## diffusion of the pair of substitutional C and a vacancy on Si sites along the (131) twin boundary in C54 TiSi2, with a the shortest axis and c the longest
RPBE results
remark: not checked against measurements
ΔE$_{seg}$ (reference: same defect in bulk TiSi$_{2}$, negative = segregation favored): -1.58 eV

## diffusion of the Si vacancy along the coincidence interface of C54 TiSi2(001) with N-terminated wurtzite AlN(000-1), 4:9 commensurate surface cells, twist angle 0.1°, in-plane strains of 2.5% and 1.9% in AlN, axes chosen so that a < b < c
RPBE results
remark: the same calculation in r2SCAN missed its lab check; an idealized interface
ΔE$_{seg}$ (reference: same defect in bulk TiSi$_{2}$, negative = segregation favored): -1.86 eV

## diffusion of the interstitial O along the coincidence interface of C54 TiSi2(001) with N-terminated TiN(111), 7:19 commensurate surface cells, twist angle 4.2°, in-plane strains of -3.1% and -3.6% in TiN, axes chosen so that a < b < c
PBEsol results
remark: the same calculation in r2SCAN missed its lab check; an idealized interface; some host atoms leave their sites in the lowest form
ΔE$_{seg}$ (reference: same defect in bulk TiSi$_{2}$, negative = segregation favored): -2.44 eV